Calculated properties

When CdCa₂IBr₅ in No. 8 is calculated with HLE17, the electron effective mass m* is 0.58 m_e.
We ran OFR2 on CsRbLi4Cl6 in C2/m and found that its electron effective mass m* is 0.45 m_e.
We ran DFT-r2SCAN on AlNaSe₂ in No. 164 and found that its electron effective mass m* is 0.41 m_e.
When PbBaSr₂S₄ in No. 10 is calculated with rev-vdW-DF2 (remark: doubtful), the electron effective mass m* is 0.38 m_e.
We ran DFT-HSE06 on In₂Ca₂O₅ in No. 121 and found that its electron effective mass m* is 0.34 m_e.
When ordered Rb₁.₂₅K₀.₇₅S in No. 6 is calculated with mBEEF, the electron effective mass m* is 0.37 m_e.
We ran vdW-DF2 on RbPCl₆ in No. 12 (remark: doubtful: it relaxed to a cell whose proportions differ from the given one's by over 8%) and found that its electron effective mass m* is 0.69 m_e.
When HgBe₂SSe₂ in No. 36 is calculated with DFT-PBEsol, the electron effective mass m* is 0.24 m_e.
We ran DFT (LDA) on AlBAs₂ in No. 115 (remark: doubtful) and found that its electron effective mass m* is 0.42 m_e.
When Fr₆H₂BrCl₃ in No. 8 is calculated with DFT-HSE06, the electron effective mass m* is 0.43 m_e.
We ran DFT-HSE06 on Zn₃CdS₃Se in No. 160 and found that its electron effective mass m* is 0.18 m_e.
We ran GLLB-SC on Pb₂Cd₄Se₃STe₂ in No. 5 (remark: doubtful) and found that its electron effective mass m* is 0.39 m_e.
We ran DFT-PBEsol on AlRbSi in No. 187 and found that its electron effective mass m* is 0.27 m_e.
When AsSI (arsenic sulfoiodide) in No. 12 is calculated with DFT (LDA), the electron effective mass m* is 0.19 m_e.
We ran GAM on BiAuLiCs in No. 40 (remark: doubtful: the gap is so narrow that the bands may be inverted) and found that its electron effective mass m* is 0.32 m_e.
When HgCd₃Mg₂S₆ in No. 156 is calculated with DFT (LDA), the electron effective mass m* is 0.11 m_e.
We ran DFT-PBEsol on ZnMg₃Se₃Te in No. 8 and found that its electron effective mass m* is 0.16 m_e.
When MgLiCsS₂ in No. 119 is calculated with DFT (LDA), the electron effective mass m* is 0.43 m_e.
We ran DFT (LDA) on SrPtAs2O8 in C2/m (remark: doubtful) and found that its electron effective mass m* is 1.53 m_e.
We ran DFT-r2SCAN on BeMg3O4 in I-42m and found that its electron effective mass m* is 0.38 m_e.
We ran mBEEF on BiAuKRb in No. 40 and found that its electron effective mass m* is 0.24 m_e.
When ordered AlSb₀.₅As₀.₅ in No. 115 (1 + 1 superlattice) is calculated with PBEsol+D3(BJ), the electron effective mass m* is 0.13 m_e.
We ran v2-sregTM on MgGeN2 in I-42d and found that its electron effective mass m* is 0.24 m_e.
We ran r2SCAN+SOC on CdSrBaCl₆ in No. 44 and found that its electron effective mass m* is 0.77 m_e.
When Ta₂ScLuO₈ in No. 5 is calculated with WC (remark: doubtful), the electron effective mass m* is 1.44 m_e.
When Ag₂SiS₂Te in No. 44 is calculated with DFT-PBEsol, the electron effective mass m* is 0.13 m_e.
When Mg2CdZnO4 in Amm2 is calculated with DFT-PBEsol, the electron effective mass m* is 0.23 m_e.
We ran DFT-r2SCAN on MgRbP in No. 129 and found that its electron effective mass m* is 0.21 m_e.
We ran DFT-PBEsol on CsKNa2Te2 in P4mm and found that its electron effective mass m* is 0.22 m_e.
We ran PBEsol+D3(BJ) on ZnSiN2 in I-42d and found that its electron effective mass m* is 0.35 m_e.
When Zn₆SSe₂Te₃ in No. 156 is calculated with GLLB-SC, the electron effective mass m* is 0.13 m_e.
We ran DFT-PBEsol on InBa₂PO₆ in No. 225 and found that its electron effective mass m* is 0.18 m_e.